First-principles data

crystal & symmetry & case & method & remark & result \\
\hline
Ga$_{7}$InS$_{3}$Se$_{5}$ & #156 & under 1.5 GPa & GLLB-SC & - & m$_{e}$* 0.19 m_e \\
BeAg2SiTe3S & P1 & - & MACE-MPA-0 (machine-learned potential) & without LO-TO splitting & highest Γ-point phonon frequency 452 1/cm \\